Calculated properties

[DFT-r2SCAN] monoclinic Fe3Ni7 intermetallic [C2/m, monoclinic], (100) face, 12.4-Å-thick slab: E_vac − EF = 4.08 eV
[DFT-HSE06] CrB-type ScSi, Bi-on-Sc substitution, 7.14% Bi-doped: DOS within ~0.4 eV of EF = 0.384 states/eV per atom
[mBJ] orthorhombic Ga2Al4AsSb5 [Pmm2, orthorhombic]: calculated maximum gap around the Fermi energy = 1.185 eV, calculated energy separation between the highest filled and lowest empty states = 1.185 eV
[DFT-HSE06] monoclinic barium niobium oxide BaNb2O6 [C2/m, monoclinic], neutral Ba interstitial, supercell size: 27 atoms, reference: pure elements (remark: doubtful: it includes the strain energy of another functional's geometry): formation enthalpy = 0.75 eV
[DFT-PBEsol] Co2AgAl3 [P4/mmm], neutral Al-on-Co antisite, 24-atom cell, from the pure elements: formation enthalpy = 1.87 eV
[DFT-r2SCAN] orthorhombic TaMn2Co3 intermetallic [Cmmm, orthorhombic]: incompressibility = 191 GPa
[DFT-PBEsol] tetragonal Ti4RhAg intermetallic [P4/mmm, tetragonal]: ΔHf = -0.34 eV/atom
[DFT-HSE06] monoclinic barium gold nitride Ba2AuN2(010) [C2/c, monoclinic], 6.4-Å-thick slab (remark: doubtful: this k-mesh is coarse for a metal): E_vac − EF = 2.01 eV
[DFT-PBEsol] triclinic In5AlN5As [P1, triclinic], neutral O interstitial defect, 24-atom simulation cell: DOS within ~0.4 eV of EF = 0.067 states/eV per atom
[DFT-PBEsol] GdPtAl4Ge2 [C2/m]: magnetic moment = 0.87 μ_B/atom
[DFT-PBEsol] orthorhombic lanthanum aluminum silicide La2AlSi(010) [Pmc21, orthorhombic], 6.1-Å-thick slab: DOS within ~0.2 eV of EF = 1.175 states/eV per atom
[DFT-HSE06] hexagonal zirconium niobium nitride ZrNb3N4 [P-6m2, hexagonal]: DOS within ~0.2 eV of EF = 0.162 states/eV per atom
[SOGGA] monoclinic FeOBr [P2/c, monoclinic]: maximum local spin moment = 3.632 μ_B
[DFT-r2SCAN] hexagonal HfCuZn intermetallic [P-62m, hexagonal], (10-10) face, 17.5-Å-thick slab: average distance from each atom to its closest neighbor = 2.565 Å, film thickness (nucleus to nucleus) = 16.23 Å, shortest nearest-neighbor distance = 2.466 Å
[PET-MAD-S 1.6 (machine-learned potential)] rhombohedral RuPt2Al4 intermetallic [R-3m, rhombohedral]: second-order elastic constant C44 = 74.40 GPa, ν (Hill average) = 0.279, longitudinal sound velocity vl (polycrystalline) = 5.278 km s⁻¹, polycrystalline transverse sound velocity = 2.923 km s⁻¹, Debye characteristic temperature from elastic data = 392.2 K
[SG4] Pb7S3Se4 [C2/m], neutral Pb vacancy (next to 2 S and 4 Se), 28-atom cell, from the pure elements (remark: doubtful: it includes the strain energy of another functional's geometry): formation enthalpy = 2.34 eV
[DFT-r2SCAN] Co3Ga3Ge [R-3m], neutral Co-on-Ga antisite, 28-atom cell: DOS within ~0.4 eV of EF = 0.441 states/eV per atom, spin polarization ratio near the Fermi energy = 1.44 %, net spin magnetisation per cell = 9.082 μ_B, maximum local spin moment = 2.010 μ_B
[DFT (LDA)] YCrO4F [C2/m], neutral O vacancy (site 1 of 3), 28-atom cell, from the pure elements (remark: doubtful: it includes the strain energy of another functional's geometry): formation enthalpy = 4.14 eV
[r2SCAN+D4+SOC] triclinic Cd4HgS2Se3 [P1, triclinic], neutral vacant Se site (site 2 of 3), 30-atom simulation cell: calculated maximum gap around the Fermi energy = 1.267 eV, calculated energy separation between the highest filled and lowest empty states = 1.267 eV
[TM] wolframite-type GaNbO4(001), 7.4-Å-thick slab (remark: doubtful: it includes the strain energy of another functional's geometry): surface energy σ = 1.53 J/m2
[TM] gamma-TiAl, Pb-on-Al substitution, 1 of 16 replaced (remark: doubtful: it includes the strain energy of another functional's geometry): substitution energy E_sub = 0.94 eV
[DFT-PBEsol] orthorhombic Sr2Pd3 intermetallic [Cmce, orthorhombic], (110) face, 9.7-Å-thick slab: E_vac − EF = 3.23 eV
[DFT-r2SCAN] tetragonal titanium telluride TiTe4(110) [P4/mcc, tetragonal], 9.1-Å-thick slab: VBM depth below vacuum = 4.75 eV
[DFT-r2SCAN] tetragonal Ca2MgAu4Ga3 intermetallic [P-4m2, tetragonal]: DOS within ~0.4 eV of EF = 0.434 states/eV per atom